DFT results

Compound, Space group, Case, Theory, Remark, Result
InGaZnO₄ in the amorphous state, -, "O atom (bonded to 1 In, 1 Ga and 1 Zn; 3.85 Å from the defect) at an O vacancy holding two H (charge 0; as two H on metals; the missing O was bonded to 2 In and 1 Zn; nearest metals In at 2.0 Å, In at 2.4 Å, Zn at 3.2 Å, Ga at 3.3 Å and Ga at 3.6 Å)", LAK on r2SCAN geometries, such values missed their lab check; a learned potential made the glass, electric quadrupole coupling constant C_Q of the O-17 nucleus 4.46 MHz
alpha-quartz SiO2, P3221, "interstitial F next to interstitial H, net spin 1 μB at charge -1 and 0 μB at charge -2", HSE06, one charge is never the lowest (negative U); the pair isn't bound at some charges; such values missed their lab check, "Franck–Condon energy EFC in final charge state -1, from the ground-state geometry of initial charge state -2 1.98 eV; S (q = -1, from the q = -2 geometry) 56; 1D effective phonon energy ħΩ, charge -1, -1/-2 CCD 31 meV; Franck–Condon energy EFC in final charge state -2, from the ground-state geometry of initial charge state -1 2.47 eV; S (q = -2, from the q = -1 geometry) 43; 1D effective phonon energy ħΩ, charge -2, -1/-2 CCD 54 meV"
reaction RuCp2(g) + 10 (CH3)2NNH2(g) → Ru(s) + 10 CH3NCH2(g) + 10 HCN(g) + 15 H2(g), -, -, ωB97M(2) with measured sublimation enthalpies, the same calculation in ωB97M-V missed its lab check, heat of reaction at 298 K (ΔH) 12.52 eV